Relaxed structures from a DFT study of Ge on Al's site at the threading screw (c-type) dislocation in AlN (P63mc)

They can include metastable forms and reference structures, such as a clean host or a free molecule. Learned potentials proposed many of the starting structures, and made any amorphous part.

The defect in the dipole's cell (Al335GeN336, charge -1), relaxed in r2SCAN:
672
Lattice="17.0646 -18.8737 2.4891 20.2065 18.8737 -2.4891 0 0 9.9566" pbc="T T T"
N 26.65 11.669 -1.415
N 17.384 11.667 -1.319
N 15.87 14.307 -1.293
N 20.468 11.684 -1.196
N 23.561 11.681 -1.23
N 18.933 14.393 -1.075
Al 14.228 9.901 -1.023
N 22.026 14.391 -1.033
Al 26.675 9.864 -0.875
Al 15.799 7.229 -0.827
Al 25.121 7.171 -0.758
Al 17.354 9.883 -0.76
Al 15.804 12.534 -0.808
N 20.5 17.096 -0.766
Al 18.901 7.188 -0.652
Al 20.458 9.88 -0.651
Al 23.566 9.874 -0.691
Al 25.126 12.566 -0.669
Al 17.345 4.506 -0.565
Al 22.011 7.178 -0.63
Al 18.907 12.577 -0.607
Al 22.017 12.573 -0.563
Al 20.454 4.49 -0.482
Al 23.576 4.475 -0.545
Al 17.357 15.262 -0.478
Al 20.47 15.267 -0.365
N 34.422 1.824 -0.215
N 4.923 4.506 -0.105
Al 1.823 0.88 0.107
Al 4.913 0.879 0.099
N 31.296 1.921 0.058
N 7.985 4.619 0.095
Al 26.64 -0.956 0.183
Al 14.108 -0.923 0.19
Al 35.99 0.88 0.166
N 9.34 2.079 0.177
N 32.863 4.54 0.226
Al 7.951 0.925 0.254
Al 32.81 0.902 0.295
N 9.599 7.215 0.395
Al 15.761 -3.583 0.484
Al 25.068 -3.6 0.478
Al 6.462 3.597 0.483
N 11.156 9.902 0.534
N 11.068 -4.511 0.6
N 11.161 4.513 0.584
N 29.812 -4.482 0.656
Al 29.805 -1.463 0.723
Al 11.068 1.503 0.673
N 29.72 4.493 0.677
Al 12.662 -3.533 0.82
Al 7.982 6.355 0.803
N 12.71 7.215 0.755
Al 26.607 -6.32 0.865
Al 28.101 -3.692 0.851
Al 31.344 3.552 0.918
Al 9.453 3.778 0.882
N 28.189 7.178 0.873
N 14.258 9.912 0.88
N 12.873 1.97 1.032
N 26.636 9.865 1.025
N 7.986 -4.496 1.06
N 26.624 4.464 1.096
N 14.279 4.561 1.091
N 15.815 7.219 1.074
N 25.086 7.172 1.14
N 17.362 9.904 1.14
N 15.808 12.608 1.091
Al 11.131 -6.296 1.178
N 9.573 -1.741 1.229
N 28.206 1.7 1.21
Al 11.119 6.315 1.162
N 18.9 7.183 1.249
N 23.546 9.884 1.21
N 25.097 12.586 1.233
Al 9.574 -9.006 1.318
Al 29.739 -6.267 1.26
N 31.653 -1.988 1.263
N 17.341 4.477 1.335
Al 29.781 6.263 1.278
N 21.996 7.175 1.272
Al 12.672 9.012 1.313
N 20.454 9.889 1.25
N 18.911 12.602 1.293
N 22.005 12.593 1.337
N 4.915 -4.487 1.356
N 20.439 4.469 1.42
N 23.542 4.462 1.358
N 17.354 15.301 1.415
Al 9.57 -3.624 1.514
N 6.446 -1.783 1.536
N 25.069 1.751 1.518
Al 28.217 3.573 1.535
Al 28.223 8.962 1.464
Al 14.216 11.706 1.479
N 20.459 15.295 1.533
Al 8.021 -6.313 1.554
N 15.763 1.751 1.57
N 21.978 1.762 1.647
Al 12.703 3.69 1.554
Al 26.667 6.27 1.622
Al 14.235 6.353 1.571
Al 15.784 9.017 1.622
Al 31.369 -3.686 1.686
N 3.378 -1.779 1.685
N 34.498 -1.765 1.691
N 18.871 1.767 1.652
Al 25.109 8.965 1.713
Al 26.657 11.637 1.668
Al 17.332 6.301 1.807
Al 23.557 6.277 1.845
Al 18.892 8.99 1.801
Al 22.003 8.979 1.832
Al 17.336 11.697 1.761
Al 23.56 11.671 1.848
Al 15.754 14.403 1.777
Al 6.479 -3.618 1.924
Al 15.768 3.61 1.906
Al 25.113 3.582 1.926
Al 20.444 6.288 1.902
Al 20.449 11.681 1.881
N 26.587 -1 2.047
N 17.29 -0.931 1.976
N 20.409 -0.928 1.954
N 23.514 -0.942 1.968
N 1.819 0.919 2.009
N 4.917 0.925 2.006
Al 18.886 14.382 2.001
Al 22.008 14.37 2.044
Al 3.372 -3.61 2.09
N 14.085 -0.977 2.11
N 7.958 0.939 2.12
N 35.979 0.924 2.064
Al 18.88 3.599 2.061
Al 21.995 3.591 2.065
N 18.86 -3.615 2.241
N 21.971 -3.622 2.246
Al 7.891 -0.889 2.231
Al 10.671 -0.71 2.209
Al 29.356 0.718 2.197
Al 26.543 0.843 2.179
Al 14.131 0.948 2.18
N 32.789 0.948 2.227
N 18.88 -14.377 2.34
Al 32.855 -0.96 2.314
Al 4.911 -0.916 2.349
Al 17.309 0.91 2.322
Al 20.424 0.905 2.343
Al 23.526 0.898 2.315
Al 20.453 17.063 2.306
N 15.763 -14.37 2.44
N 20.421 -6.301 2.423
N 15.744 -3.62 2.379
N 25.078 -3.644 2.376
Al 1.828 -0.915 2.4
Al 36.006 -0.913 2.419
N 10.983 1.006 2.439
N 6.481 3.621 2.389
N 17.321 -11.689 2.518
N 20.429 -11.682 2.484
N 18.872 -8.994 2.514
N 21.977 -8.983 2.543
N 17.313 -6.302 2.482
N 23.533 -6.312 2.513
N 29.593 -1.011 2.47
N 23.524 -11.647 2.6
N 15.768 -9.002 2.63
Al 18.858 -1.785 2.644
Al 21.963 -1.79 2.645
N 14.212 -11.67 2.698
N 25.097 -8.996 2.721
N 14.205 -6.343 2.687
N 12.633 -3.685 2.726
N 28.172 -3.7 2.721
Al 15.732 -1.77 2.716
Al 25.052 -1.803 2.732
Al 3.365 1.779 2.687
N 9.557 3.702 2.741
N 8.028 6.331 2.704
N 26.641 -6.33 2.761
Al 6.445 1.785 2.78
Al 34.405 1.757 2.814
N 31.297 3.667 2.824
Al 17.328 -15.297 2.89
Al 20.43 -15.298 2.863
N 12.643 -8.998 2.886
Al 20.417 -4.483 2.892
Al 18.88 -12.601 3.037
N 11.08 -11.684 2.998
Al 17.32 -4.482 2.955
Al 23.517 -4.491 2.968
Al 9.497 1.857 3.047
Al 4.913 4.484 2.971
Al 14.223 -15.296 3.06
Al 15.779 -12.6 3.142
Al 21.974 -12.588 3.079
Al 17.333 -9.903 3.143
Al 20.425 -9.891 3.102
Al 18.875 -7.189 3.061
Al 21.968 -7.181 3.082
N 11.083 -6.311 3.079
Al 28.113 -1.862 3.054
N 11.161 6.288 3.063
Al 23.514 -9.869 3.214
N 9.534 -9 3.217
Al 15.787 -7.209 3.189
N 29.777 -6.263 3.164
Al 14.237 -4.544 3.17
Al 26.601 -4.514 3.228
Al 7.981 4.529 3.227
N 29.735 6.281 3.181
N 12.71 8.986 3.213
Al 14.233 -9.894 3.327
Al 25.067 -7.194 3.257
Al 12.721 -1.964 3.314
Al 32.897 4.52 3.271
Al 12.682 -12.58 3.388
N 9.427 -3.73 3.384
Al 31.383 1.927 3.391
N 28.07 3.686 3.416
N 28.193 8.973 3.364
N 14.259 11.696 3.376
Al 26.634 -9.866 3.464
Al 12.678 -7.212 3.476
N 7.959 -6.338 3.455
N 12.669 3.531 3.451
N 14.248 6.282 3.465
N 26.61 6.308 3.525
Al 9.568 7.205 3.467
N 15.805 8.99 3.52
Al 11.122 -9.908 3.624
Al 28.184 -7.171 3.569
N 31.297 -3.526 3.583
N 25.084 8.98 3.614
Al 11.125 9.909 3.614
N 26.64 11.657 3.569
Al 11.101 -4.525 3.666
Al 11.076 4.509 3.682
Al 29.744 4.475 3.739
N 17.344 6.275 3.706
N 23.532 6.268 3.748
N 18.901 8.982 3.7
N 21.997 8.979 3.734
N 17.359 11.698 3.658
N 23.554 11.689 3.749
N 15.812 14.427 3.664
Al 9.567 -7.223 3.838
Al 29.694 -4.473 3.756
N 6.435 -3.583 3.834
N 10.962 -1.37 3.802
N 29.61 1.332 3.836
N 15.781 3.567 3.797
N 25.064 3.561 3.837
N 20.44 6.273 3.802
Al 12.664 7.206 3.844
N 20.458 11.69 3.782
Al 28.218 7.179 3.943
N 18.912 14.404 3.904
N 22.019 14.397 3.945
N 3.349 -3.58 3.99
N 26.514 0.829 4.034
N 18.877 3.574 3.959
N 21.972 3.568 3.965
Al 14.224 9.907 3.957
N 7.909 -0.87 4.077
N 14.118 0.867 4.094
Al 14.196 4.497 4.144
Al 26.665 9.859 4.107
Al 15.779 12.606 4.146
Al 7.972 -4.605 4.177
Al 9.29 -2.063 4.207
N 4.892 -0.882 4.248
N 32.782 -0.882 4.226
N 17.297 0.876 4.215
N 20.408 0.876 4.242
N 23.492 0.866 4.213
Al 12.452 1.769 4.25
Al 27.926 1.995 4.214
Al 26.615 4.556 4.211
Al 15.774 7.203 4.15
Al 25.095 7.197 4.222
Al 17.336 9.896 4.212
N 20.482 17.101 4.204
N 1.807 -0.884 4.298
N 35.967 -0.881 4.31
Al 18.884 7.191 4.324
Al 21.996 7.186 4.349
Al 20.448 9.885 4.327
Al 23.556 9.883 4.288
Al 25.123 12.57 4.309
Al 4.908 -4.513 4.434
Al 31.102 -1.736 4.379
Al 17.31 4.498 4.409
Al 23.538 4.488 4.436
Al 18.897 12.585 4.37
Al 22.011 12.578 4.415
N 18.872 -1.816 4.542
N 21.967 -1.823 4.542
Al 20.43 4.495 4.496
Al 17.347 15.288 4.498
N 15.794 -1.827 4.611
N 25.07 -1.837 4.621
N 3.39 1.806 4.587
Al 15.701 1.806 4.589
Al 25.055 1.788 4.646
Al 20.465 15.272 4.609
Al 6.44 -1.815 4.675
Al 34.362 -1.803 4.706
N 6.526 1.808 4.681
Al 18.853 1.807 4.722
Al 21.965 1.801 4.731
N 34.446 1.813 4.715
N 17.325 -15.265 4.791
N 20.436 -15.266 4.764
N 20.424 -4.507 4.792
Al 3.357 -1.815 4.77
N 18.881 -12.583 4.937
N 17.32 -4.513 4.854
N 23.539 -4.515 4.869
N 28.198 -1.906 4.882
N 9.706 1.859 4.904
N 4.944 4.496 4.873
N 14.205 -15.264 4.959
N 15.766 -12.581 5.043
N 21.99 -12.573 4.981
N 17.328 -9.903 5.043
N 20.433 -9.889 5.003
N 18.876 -7.201 4.961
N 21.984 -7.195 4.983
Al 17.336 -0.883 5.048
Al 20.423 -0.888 5.032
Al 23.52 -0.896 5.046
N 23.541 -9.877 5.113
N 15.784 -7.234 5.088
N 14.261 -4.623 5.066
N 26.658 -4.538 5.121
N 12.91 -2.083 5.147
Al 26.665 -0.947 5.128
Al 1.828 0.88 5.086
Al 4.944 0.877 5.088
Al 35.998 0.88 5.136
N 8.062 4.518 5.117
Al 17.326 -17.095 5.201
N 14.211 -9.885 5.226
N 25.101 -7.208 5.155
Al 14.299 -0.928 5.218
Al 8.136 0.921 5.184
N 31.526 2.027 5.234
N 32.905 4.59 5.167
N 12.656 -12.548 5.281
Al 18.878 -3.582 5.321
Al 21.977 -3.586 5.324
Al 32.942 0.908 5.34
Al 18.88 -14.4 5.418
N 26.671 -9.879 5.364
N 12.648 -7.216 5.378
Al 15.784 -3.6 5.445
N 9.613 7.203 5.365
Al 15.776 -14.404 5.517
N 11.091 -9.901 5.525
N 28.237 -7.187 5.47
Al 20.427 -6.283 5.502
Al 25.081 -3.59 5.461
Al 6.484 3.58 5.478
N 11.159 9.9 5.514
Al 17.334 -11.704 5.596
Al 20.428 -11.692 5.562
Al 18.881 -8.992 5.591
Al 21.974 -8.98 5.624
Al 17.335 -6.292 5.557
Al 23.528 -6.285 5.593
N 11.088 -4.515 5.565
N 11.18 4.509 5.576
N 29.722 4.478 5.641
Al 23.515 -11.669 5.688
Al 15.795 -9.011 5.711
N 9.539 -7.214 5.739
N 29.804 -4.475 5.656
Al 11.185 -1.501 5.651
Al 29.798 1.414 5.73
N 12.706 7.203 5.741
Al 14.237 -11.686 5.773
Al 25.079 -8.984 5.801
Al 14.265 -6.357 5.78
Al 26.63 -6.291 5.836
Al 28.173 -3.545 5.805
Al 9.584 3.534 5.802
Al 8.023 6.3 5.774
N 28.187 7.19 5.844
Al 12.796 -3.78 5.855
Al 31.43 3.724 5.948
N 14.26 9.901 5.856
Al 12.677 -9.009 5.964
N 9.38 -1.97 6.019
N 27.966 1.912 6.027
N 14.266 4.494 6.027
N 15.808 7.198 6.046
N 26.647 9.887 6.007
N 15.839 12.571 6.045
Al 11.122 -11.7 6.082
Al 11.129 -6.315 6.144
N 7.972 -4.562 6.081
N 26.605 4.53 6.117
N 25.081 7.196 6.123
N 17.367 9.886 6.111
N 12.68 1.742 6.193
Al 11.117 6.295 6.152
Al 29.776 6.272 6.246
N 18.901 7.18 6.225
N 20.458 9.886 6.228
N 23.549 9.893 6.189
N 25.112 12.596 6.208
Al 9.574 -9.01 6.294
Al 29.736 -6.245 6.255
N 4.911 -4.48 6.334
N 17.339 4.481 6.313
N 23.534 4.468 6.336
N 21.995 7.178 6.25
Al 12.674 9.003 6.291
N 18.925 12.589 6.27
N 22.017 12.592 6.315
N 31.276 -1.609 6.366
N 20.439 4.471 6.397
Al 28.23 8.975 6.442
Al 14.231 11.696 6.445
N 17.409 15.293 6.408
Al 9.548 -3.689 6.539
N 25.069 1.747 6.542
N 15.808 1.779 6.493
Al 12.68 3.624 6.482
Al 14.229 6.309 6.524
N 20.493 15.291 6.509
Al 8.014 -6.354 6.556
Al 31.301 -3.521 6.607
N 6.491 -1.754 6.57
N 34.44 -1.755 6.604
N 18.882 1.772 6.624
N 21.977 1.765 6.632
Al 28.181 3.632 6.579
Al 26.66 6.314 6.623
Al 15.783 9.001 6.594
Al 26.682 11.67 6.646
N 3.383 -1.774 6.669
Al 25.114 8.986 6.696
Al 17.356 11.669 6.735
Al 17.333 6.3 6.785
Al 23.557 6.283 6.825
Al 18.898 8.983 6.777
Al 22.008 8.98 6.811
Al 23.574 11.677 6.826
Al 15.836 14.315 6.759
Al 6.483 -3.613 6.903
N 20.415 -0.927 6.933
N 23.49 -0.94 6.942
Al 15.774 3.614 6.883
Al 25.106 3.59 6.907
Al 20.446 6.288 6.88
Al 20.463 11.675 6.859
N 26.544 -0.972 7.013
N 17.328 -0.93 6.954
N 1.834 0.92 6.986
N 4.956 0.927 6.983
N 35.996 0.932 7.04
Al 18.884 3.602 7.035
Al 21.995 3.593 7.047
Al 18.931 14.362 6.981
Al 22.036 14.366 7.022
N 17.339 -17.066 7.101
Al 3.373 -3.606 7.071
N 14.293 -0.938 7.082
Al 26.679 0.911 7.144
N 8.162 0.974 7.104
N 18.87 -3.616 7.222
N 21.973 -3.624 7.225
Al 8.123 -0.95 7.174
Al 11.57 0.724 7.174
Al 14.356 0.889 7.191
N 32.929 0.966 7.209
N 18.889 -14.381 7.319
Al 4.944 -0.914 7.329
Al 32.949 -0.861 7.335
Al 17.344 0.912 7.296
Al 20.433 0.906 7.322
Al 23.537 0.897 7.296
Al 20.538 17.057 7.29
N 15.773 -14.373 7.417
N 20.426 -6.307 7.402
N 15.765 -3.623 7.352
N 25.078 -3.639 7.361
N 11.274 -0.993 7.407
Al 1.831 -0.914 7.374
Al 35.995 -0.909 7.385
N 6.501 3.617 7.373
N 17.328 -11.69 7.496
N 20.439 -11.689 7.463
N 18.877 -8.998 7.492
N 21.985 -8.995 7.523
N 17.32 -6.307 7.459
N 23.537 -6.316 7.492
Ge 29.882 -0.78 7.511
N 23.548 -11.679 7.584
N 15.774 -8.998 7.611
Al 18.875 -1.786 7.628
Al 21.958 -1.792 7.626
N 29.847 1.109 7.555
N 14.224 -11.655 7.672
N 25.101 -9.006 7.698
N 14.22 -6.331 7.681
N 26.645 -6.345 7.729
N 12.691 -3.7 7.713
N 28.177 -3.704 7.701
Al 15.802 -1.787 7.738
Al 25.021 -1.788 7.689
Al 3.387 1.778 7.661
Al 6.514 1.767 7.715
N 9.613 3.684 7.708
N 8.041 6.34 7.666
Al 20.442 -15.3 7.841
Al 34.458 1.784 7.845
N 31.346 3.695 7.805
Al 17.336 -15.3 7.869
N 12.646 -8.992 7.864
Al 17.33 -4.49 7.93
Al 20.422 -4.488 7.871
Al 23.517 -4.493 7.946
Al 14.235 -15.293 8.028
Al 18.885 -12.603 8.016
N 11.088 -11.68 7.985
Al 18.88 -7.193 8.039
N 11.089 -6.286 8.045
Al 12.752 -1.854 8.013
Al 27.943 -1.911 8.009
Al 4.923 4.477 7.952
Al 15.785 -12.598 8.118
Al 21.984 -12.598 8.061
Al 17.337 -9.903 8.123
Al 20.43 -9.896 8.082
Al 21.973 -7.189 8.06
N 11.164 6.308 8.053
N 29.743 6.271 8.146
Al 23.525 -9.889 8.191
N 9.539 -8.983 8.196
Al 15.796 -7.207 8.176
Al 25.07 -7.204 8.23
N 29.786 -6.261 8.157
Al 14.266 -4.529 8.198
Al 26.602 -4.539 8.181
Al 31.4 1.837 8.166
Al 8.008 4.542 8.155
N 12.712 8.995 8.19
Al 14.239 -9.884 8.308
Al 9.523 1.962 8.299
Al 32.92 4.515 8.291
N 28.198 8.966 8.342
N 14.267 11.683 8.347
Al 12.707 -12.55 8.372
Al 26.638 -9.877 8.44
Al 12.681 -7.203 8.45
N 9.582 -3.528 8.437
N 12.822 3.729 8.353
N 14.289 6.335 8.426
Al 9.569 7.209 8.449
N 8.002 -6.281 8.451
N 31.448 -3.604 8.488
N 28.223 3.518 8.474
N 26.649 6.26 8.518
N 15.819 9.001 8.496
Al 11.125 -9.899 8.605
Al 28.191 -7.17 8.55
Al 11.147 4.521 8.641
N 25.098 8.968 8.594
Al 11.123 9.904 8.59
Al 11.174 -4.507 8.663
Al 29.772 -4.45 8.715
Al 29.821 4.474 8.737
N 17.359 6.281 8.688
N 23.549 6.258 8.725
N 18.915 8.973 8.68
N 22.007 8.972 8.712
Al 9.586 -7.204 8.829
N 6.471 -3.569 8.793
N 11.284 1.374 8.775
N 25.103 3.545 8.8
N 15.815 3.579 8.794
N 20.454 6.268 8.781
Al 12.68 7.218 8.811
N 18.903 3.572 8.936
N 22 3.564 8.946
Al 28.235 7.168 8.931
N 3.377 -3.581 8.97
N 14.338 0.87 9.039
Al 8.057 -4.497 9.134
N 8.137 -0.868 9.089
N 26.758 0.837 9.052
Al 14.278 4.601 9.143
Al 9.803 -1.77 9.246
N 4.962 -0.879 9.222
N 30.488 -0.805 9.191
N 33.207 -0.829 9.18
N 17.359 0.876 9.196
N 20.447 0.875 9.221
N 23.566 0.862 9.19
Al 28.466 1.703 9.168
Al 12.958 2.061 9.176
Al 26.697 4.46 9.168
N 1.868 -0.882 9.271
N 36.103 -0.872 9.28
Al 4.945 -4.504 9.409
Al 31.809 -1.954 9.424
N 18.854 -1.813 9.528
N 21.97 -1.82 9.525
Al 6.557 -1.809 9.588
N 15.718 -1.811 9.64
N 25.077 -1.838 9.588
N 3.371 1.81 9.56
N 6.453 1.824 9.611
Al 15.811 1.811 9.63
Al 25.183 1.773 9.57
N 20.447 -15.266 9.74
Al 3.415 -1.814 9.739
Al 18.899 1.806 9.708
Al 22.017 1.795 9.703
N 17.334 -15.264 9.769
N 17.297 -4.503 9.832
N 20.415 -4.504 9.771
N 23.528 -4.517 9.845
Al 34.588 -1.818 9.756
N 14.224 -15.252 9.931
N 18.883 -12.58 9.915
N 18.867 -7.196 9.94
N 28.116 -2.016 9.929
N 12.537 -1.861 9.871
N 15.771 -12.573 10.018
N 21.994 -12.578 9.961
N 17.322 -9.891 10.023
N 20.43 -9.889 9.982
N 21.978 -7.195 9.96
Al 17.303 -0.881 10.038
Al 20.42 -0.888 10.012
Al 23.529 -0.894 10.027
N 23.537 -9.88 10.088
N 15.76 -7.202 10.073
N 25.087 -7.221 10.13
N 26.617 -4.588 10.079
N 14.182 -4.521 10.088
Al 17.342 -17.095 10.183
N 14.209 -9.878 10.206
N 12.67 -12.55 10.269
N 26.668 -9.879 10.342
N 12.634 -7.205 10.347
Al 18.865 -3.581 10.299
Al 21.97 -3.586 10.303
Al 18.888 -14.399 10.397
Al 15.787 -14.393 10.494
Al 20.43 -11.692 10.54
N 11.091 -9.897 10.502
N 28.227 -7.192 10.452
Al 17.324 -6.283 10.54
Al 20.421 -6.281 10.48
Al 17.335 -11.696 10.574
Al 18.878 -8.988 10.571
Al 21.971 -8.98 10.6
Al 23.521 -6.288 10.57
Al 23.52 -11.671 10.658
Al 15.785 -8.992 10.69
N 9.543 -7.205 10.725
Al 14.243 -11.679 10.757
Al 25.072 -8.991 10.778
Al 14.224 -6.301 10.752
Al 12.675 -8.997 10.942
Al 11.127 -11.699 11.055
N 17.333 -17.061 12.082
